Computed values

Q: What does HSE06 on r2SCAN geometries give for 4H-SiC (P63mc) with Cd on 1.56% of the C sites (7.6×10²⁰ cm⁻³) (periodic array of neutral dopants, site beside 4 Si (hexagonal), at the undoped r2SCAN lattice, site symmetry 3m, no spin-orbit coupling) (remark: not checked against measurements)?
A: The atom-projected weight of Cd at the conduction band edge E_C is 3.3 % and the minority-spin CBM minus majority-spin CBM is 0.032 eV.